Computed values

compound	space group	system	functional	remark	result
wurtzite CdSe (P63mc) with Al on 2.78% of the Cd sites (4.9×10²⁰ cm⁻³)	-	periodic array of neutral dopants, at the undoped r2SCAN+rVV10 lattice, no spin-orbit coupling	LAK on r²SCAN geometries	not checked against measurements	ε_F − ε_c 1.005 eV
aqueous conversion of [WF2(OH)4]²⁻ (octahedral, triplet) to [WO2F2]²⁻ (square planar, singlet)	-	liquid water as the balancing species	PBE0-D3(BJ)/SMD//B3LYP-D4 with no outer waters	not checked against measurements	standard free energy change ΔG° at 25 °C 11.0 kJ mol⁻¹
HfO₂ + 12.5 at.% Y (cation basis), orthorhombic Pbca, antipolar, with 3.12% of O sites empty to balance the dopant charge	-	polar-phase (001) in-plane lattice, ε_∥ = -2%, this phase in its lowest-energy epitaxial orientation, single quasirandom Hf₂₈Y₄O₆₂ supercell	r²SCAN+rVV10	not checked against measurements	energy referenced to the polar Pca21 film -36.6 meV per formula unit
monoclinic Ga₂O₃	-	Ir_Ga defect, lowest-energy configuration for each charge state	HSE	the supercell may bias an open shell's anisotropy; not checked against measurements	variation in defect formation energy with Fermi level at the top of the valence band, charge state +2, isotropic volume change of -1.5% 55 meV; variation in defect formation energy with Fermi level at the top of the valence band, charge state +2, isotropic volume change of +1.5% -55 meV; strain-induced shift in formation energy under -2% in-plane biaxial strain on (001), q = +2, E_F = E_VBM 79 meV; strain-induced shift in formation energy under +2% in-plane biaxial strain on (001), q = +2, E_F = E_VBM 88 meV; strain-induced shift in formation energy for charge state q = +2 with E_F at the valence band maximum, uniaxial stress along [100], ε = -1% -18 meV; strain-induced shift in formation energy for charge state q = +2 with E_F at the valence band maximum, uniaxial stress along [100], ε = +1% 20 meV
Zn₄SeS₃	P4̄3m	Pᵢ defect, ordered phase of the alloy	DD-RSH-CAM	a lower state may be missing; a charge may not be stable; the guest may have taken a host atom's site; a further charge may be stable; this method missed its lab check	q_max (stable charge states) 5 e
zircon-type ZrSiO₄	-	Ta_Si defect	HSE	spin-orbit coupling matters here, and is left out; less sure for a partly filled d or f shell; the host's gap may be too narrow; this method missed its lab check	(0/+1) CTL above the VBM 5.21 eV; (0/+1) CTL below the CBM 1.24 eV
an N vacancy near the interface of Si3N4 on the polar faces of Al0.25Ga0.75N	-	3.3 Å into the Al0.25Ga0.75N from interface 2, the N face, (000-1), of Al0.25Ga0.75N against Si3N4, total charge +2, reaction: H in the N vacancy → the vacancy + H on a nearby anion	r²SCAN	one path at one site in one model; not checked against measurements	ΔE_rxn -0.52 eV
MgO	-	N_O–N_O pair, lowest-energy configuration for each charge state	DD-r²SCAN	the supercell may bias an open shell's anisotropy; not checked against measurements	lower bound over defect orientations of the formation energy change per unit tensile biaxial strain in the (001) plane, charge +2, Fermi level at VBM -271 meV/%; max. slope of formation energy vs. (001) biaxial tensile strain across orientational variants of the defect, q = +2, E_F = VBM -197 meV/%; lowest slope of formation energy vs. tensile strain among defect orientations, uniaxial stress along [110], charge +2, Fermi level at the valence band maximum -241 meV/%; maximum strain derivative of the defect formation energy over orientations, uniaxial tension along [110], charge state +2, Fermi level at the VBM -13 meV/%
Mn replacing Al at the coincident-site interface formed by Al-terminated θ-CuAl₂(001) and O-terminated α-quartz SiO₂(0001)	-	Γ = 1/1.08 atoms/nm², 3:5 interface supercell, twisted by 15°, SiO₂ lattice strained 3.5% and -0.4%	GGA-PBEsol	not checked against measurements; an idealized interface, with no sites tried inside the SiO2; the partner has distorted	E_seg at the most stable segregation site, relative to a substitutional site in bulk CuAl₂ (negative if bound) -0.11 eV
amorphous Ga-Zn oxide (Ga:Zn = 1:1)	-	Zn atom (bonded to 4 O; 3.99 Å from the defect) at an O vacancy (charge 0; the missing O was bonded to 2 Ga and 1 Zn; nearest metals Ga at 1.5 Å, Ga at 1.7 Å, Zn at 2.5 Å, Ga at 3.5 Å and Ga at 3.8 Å)	LAK on r²SCAN geometries	such values missed their lab check; a learned potential made the glass	C_Q (e²qQ/h) of ⁶⁷Zn 17.6 MHz
Ta,N-codoped polar orthorhombic Hf₀.₅Zr₀.₅O₂ (Pca2₁) with Ta on 12.5% of cation sites and N on 6.25% of anion sites	-	stress-free, one Hf₁₄Zr₁₄Ta₄O₆₀N₄ SQS, monodomain, 1 = long axis, 3 = polarization direction with fluorite as the nonpolar reference	GGA-PBEsol	not checked against measurements	elastic stiffness C11 386 GPa; elastic stiffness C22 397 GPa; elastic stiffness C33 394 GPa; elastic stiffness C23 136 GPa; elastic stiffness C13 118 GPa; elastic stiffness C12 149 GPa
Ru(cod)(CO)3 adsorbed on Ru(0001) precovered with 7.5 NH per nm²	-	1.59 nm² cell, cod: 1,5-cyclooctadiene	rev-vdW-DF2	it may split as it lands; the layer has a lower arrangement that the search missed	q_ads (Bader) -1.59 e; adsorption-induced work function change 0.21 eV; upper end of the adsorbate's harmonic vibrational spectrum 3054 cm^-1
reaction of [Hg(H₂O)₆]²⁺ with C₅H₇O₂⁻ in water to give [Hg(C₅H₇O₂)(H₂O)₃]⁺ and 3 H₂O	-	ligand, in any protonation state: acetylacetonate	ωB97M-V/SMD//B3LYP-D4 with 12 explicit outer waters plus a DLPNO-CCSD(T) correction found without them	the same calculation in ωB97M-V/SMD missed its lab check; the method's mean absolute error on like measurements is 2.3 log units	decadic logarithm of the complexation constant at 25 °C 19.1
atomic C on the Al-terminated NiAl(100) surface	-	1.5 C atoms/nm², most stable site	r²SCAN+rVV10 on rescaled rev-vdW-DF2 geometries	the same calculation in rev-vdW-DF2 missed its lab check on pure metals; the clean slab may be magnetic	C adsorption energy relative to gas-phase CH₄ − 2 H₂ (negative = exothermic) 1.13 eV
BAs (F-43m) with 3.12% of the As atoms replaced by O (1.1×10²¹ cm⁻³)	-	periodic array of neutral dopants, at the undoped r2SCAN lattice, site symmetry mm2	r²SCAN	not checked against measurements; another form is close in energy, and other methods may prefer it	avg. NN bond length at the O atom 2.123 angstrom; shortest O nearest-neighbor distance 1.449 angstrom; longest bond distance from O to its first coordination shell 2.796 angstrom; displacement of the O atom from its ideal lattice site 0.66 angstrom; net magnetic moment per dopant 1 Bohr magnetons; average bond length of the replaced host atom before doping 2.072 angstrom
CuCl(110)	-	ligand transfer Cl* + Zn(CH3)2 → CH3* + ZnCl(CH3), which hands CH3 to a top Cu atom (originally bonded to 3 Cl), 1.60 nm² cell	HSE06-D3(BJ)//r²SCAN+rVV10	r2SCAN+rVV10 missed its lab check on barriers; a lower path may exist; the whole slab distorted, so it may not be the real surface	energy barrier from the adsorbed state 0.73 eV; E_TS − E_separated reactants 0.25 eV; barrier for the reverse step, starting from the adsorbed products 0.51 eV